w-CoO(0001) with a bridging OH density of 5.7 × 10¹⁴ cm⁻² (Co native oxide model), reaction [C6H6N]* + Ru(EtCp)2 → EtCp* + [C6H6N]Ru(EtCp) (Ru(EtCp)2 = bis(ethylcyclopentadienyl)ruthenium) at a full inhibitor layer of aniline (bound by aniline + OH* → C6H6N* + H2O; 3.6 per nm²), less one molecule per cell,, 1.40 nm² cell by rev-vdW-DF2//r2SCAN+rVV10 (remark: not checked against measurements; this method nearly closes the oxide's gap) => reaction energy from the separated reactants to the separated products 2.54 eV
clean TiN(100) surface, reaction Mo(CO)6 → Mo(CO)5* + CO* at a full inhibitor layer of CF3COOH (bound by CF3COOH → C2O2F3* + ½ H2; 5.6 per nm²), less one molecule per cell,, 1.78 nm² cell by optB88-vdW//r2SCAN+rVV10 (remark: not checked against measurements) => ΔE<sub>rxn</sub> (separated reactants → adsorbed products) 0.16 eV
amorphous HfO<sub>2</sub> with 6.7 OH/nm², reaction [C2H2N3]* + HfCp(NMe2)3 → NMe2* + [C2H2N3]Hf(C5H5)(NMe2)2* (HfCp(NMe2)3 = (cyclopentadienyl)tris(dimethylamido)hafnium) at a full inhibitor layer of 1,2,4-triazole (bound by triazole + OH* → C2H2N3* + H2O; 4.2 per nm²), less one molecule per cell,, 1.19 nm² cell by rev-vdW-DF2//r2SCAN+rVV10 (remark: not checked against measurements; one patch of a glass that a learned potential made) => ΔE<sub>rxn</sub> (separated reactants → adsorbed products) -0.52 eV
amorphous Si<sub>3</sub>N<sub>4</sub> surface with 4.3 NH<sub>2</sub> nm⁻² and 4.3 NH nm⁻², reaction N-H* + HfCl4 → N-HfCl3* + HCl at a full inhibitor layer of (3-aminopropyl)triethoxysilane (bound by APTES → SiC9H22NO3* + H*; 1.7 per nm²), less one molecule per cell,, 1.16 nm² cell by optB88-vdW//r2SCAN+rVV10 (remark: not checked against measurements; its edge-sharing tetrahedra may be unusually reactive; one patch of a glass that a learned potential made; the slab has a lower form) => ΔE<sub>rxn</sub> (separated reactants → adsorbed products) -1.75 eV
H-terminated Si(100)-(2×1), one H per surface dimer atom, reaction Si-H* + Hf(OiPr)4 → Si-OiPr* + HfH(OiPr)3 (Hf(OiPr)4 = tetraisopropoxohafnium), 2.36 nm² cell by ωB97M-V//r2SCAN+rVV10 (remark: not checked against measurements) => ΔE<sub>rxn</sub> (separated reactants → adsorbed products) -0.69 eV, reaction energy from the separated reactants to the separated products 0.57 eV, by-product desorption energy 1.26 eV
amorphous MoO<sub>3</sub> with an OH density of 4.1 nm⁻², as a model of native Mo oxide, reaction O-H* + Ru(EtCp)2 → O-Ru(EtCp)* + EtCpH (Ru(EtCp)2 = bis(ethylcyclopentadienyl)ruthenium) at a full inhibitor layer of aniline (bound by aniline + OH* → C6H6N* + H2O; 2.7 per nm²), 1.46 nm² cell by optB88-vdW//r2SCAN+rVV10 (remark: not checked against measurements; a surface atom is drawn up, over an unknown barrier; one patch of a glass that a learned potential made) => ΔE<sub>rxn</sub> (separated reactants → adsorbed products) 0.27 eV, reaction energy from the separated reactants to the separated products 1.29 eV
bare Cu(111), reaction [C5H7O2]* + CoCp(CO)2 → [C5H7O2]Co(C5H5)(CO)* + CO (CoCp(CO)2 = dicarbonyl(cyclopentadienyl)cobalt) at a full inhibitor layer of acetylacetone (enol) (bound by Hacac → C5H7O2* + ½ H2; 2.7 per nm²), 1.48 nm² cell by optB88-vdW//r2SCAN+rVV10 (remark: not checked against measurements) => ΔE<sub>rxn</sub> (separated reactants → adsorbed products) 0.93 eV, reaction energy from the separated reactants to the separated products 1.62 eV
clean W(110), reaction [C6H6N]* + Hf(MeCp)2Me(OMe) → Me* + [C6H6N]Hf(MeCp)2(OMe)* (Hf(MeCp)2Me(OMe) = methoxo(methyl)bis(methylcyclopentadienyl)hafnium) at a full inhibitor layer of aniline (bound by aniline → C6H6N* + ½ H2; 2.7 per nm²), 1.48 nm² cell by rev-vdW-DF2//r2SCAN+rVV10 (remark: not checked against measurements) => ΔE<sub>rxn</sub> (separated reactants → adsorbed products) -0.87 eV
clean Ru(0001), reaction HfCp(NMe2)3 → C11H22HfN3* + H* (by C-H scission; HfCp(NMe2)3 = (cyclopentadienyl)tris(dimethylamido)hafnium) at a full inhibitor layer of butyl(dimethylamino)dimethylsilane (bound by SiMe2(nBu)(NMe2) → SiC8H20N* + ½ H2; 1.9 per nm²), 1.57 nm² cell by rev-vdW-DF2//r2SCAN+rVV10 (remark: not checked against measurements; a product has no bond to the surface, and might desorb; the inhibitors move aside, over an unknown barrier) => ΔE<sub>rxn</sub> (separated reactants → adsorbed products) 0.08 eV
amorphous SiO<sub>2</sub> with 4.1 OH/nm², reaction O-[C3H9Si]* + Ni(dmap)2 → O-Ni(dmap)* + [C3H9Si]dmap (Ni(dmap)2 = bis(1-dimethylamino-2-propoxo)nickel) at a full inhibitor layer of (dimethylamino)trimethylsilane (bound by SiMe3(NMe2) + H* → SiC3H9* + C2H7N; 2.8 per nm²), 1.45 nm² cell by optB88-vdW//r2SCAN+rVV10 (remark: not checked against measurements; one patch of a glass that a learned potential made; the slab has a lower form) => ΔE<sub>rxn</sub> (separated reactants → adsorbed products) 1.13 eV, reaction energy from the separated reactants to the separated products 0.95 eV
clean NiAl(110) surface, reaction Hf(MeCp)2Me(OMe) → C14H19HfO* + H* (by C-H scission; Hf(MeCp)2Me(OMe) = methoxo(methyl)bis(methylcyclopentadienyl)hafnium), 0.92 nm² cell by RPBE//r2SCAN+rVV10 (remark: not checked against measurements) => ΔE<sub>rxn</sub> (separated reactants → adsorbed products) 1.10 eV
amorphous Ta2O5 with 4.7 OH per nm², carrying the product of O-H* + Mo(PhEt)2 → O-Mo(PhEt)(PhEt·H)*, reaction Mo(PhEt)(PhEt·H)* + H2 → MoH(PhEt)(PhEt·H)* + H* (with that H on an atom that held the fragment), 1.27 nm² cell by optB88-vdW//r2SCAN+rVV10 (remark: not checked against measurements; one patch of a glass that a learned potential made; the precursor's own reaction is doubtful; the reference surface isn't in its lowest form; the slab has a lower form; the surface rearranged as it relaxed) => ΔE<sub>rxn</sub> (separated reactants → adsorbed products) 1.07 eV
O-precovered Mo(110) (θ = 0.5 ML, threefold hollows, 2×1 structure), reaction Ru(tmm)(CO)3 → RuC6H6O2* + CO* (Ru(tmm)(CO)3 = tricarbonyl(trimethylenemethane)ruthenium) at a full inhibitor layer of (dimethylamino)trimethylsilane (bound by SiMe3(NMe2) → SiC3H9* + C2H6N*; 1.1 per nm²), less one molecule per cell,, 1.82 nm² cell by optB88-vdW//r2SCAN+rVV10 (remark: not checked against measurements) => ΔE<sub>rxn</sub> (separated reactants → adsorbed products) -0.58 eV
clean c-TaN(100), distorted, reaction EtOH → OEt* + H* (by O-H scission, on the surface's metal atoms; EtOH = ethanol), 1.54 nm² cell by optB88-vdW//r2SCAN+rVV10 (remark: not checked against measurements; a structure isn't fully relaxed; its electronic state is in doubt; the ideal slab's distortion is peculiar to this cell) => ΔE<sub>rxn</sub> (separated reactants → adsorbed products) -2.38 eV
bare W-terminated (0001) WC, reaction MoO2Cl2 → MoO2Cl* + Cl*, 0.88 nm² cell by rev-vdW-DF2//r2SCAN+rVV10 (remark: not checked against measurements) => energy change from isolated reactants to adsorbed products, surface annealed -5.09 eV